First-principles data

Within r2SCAN+rVV10, isolated sodium atom on a free-standing hexagonal BN monolayer with a quadruple vacancy, formed by removing one N atom and the three atoms bonded to it (as adsorbed) is found to have a Q_B(Na) of 0.91 e, a μ_Na (Hirshfeld) of 0.00 μ_B, a total magnetisation of 1 μ_B, a closest Na–N distance of 2.45 angstrom and a closest Na–B distance of 2.79 angstrom.
one Na atom on free-standing monolayer 1H-MoS2 with two neighbouring S vacancies in the upper face (where it lands from above) was studied in r2SCAN+rVV10, where its Q_B(Na) equals 0.89 e, its μ_Na (Hirshfeld) equals 0.01 μ_B, its total magnetisation equals 1 μ_B and its closest Na–Mo distance equals 3.26 angstrom.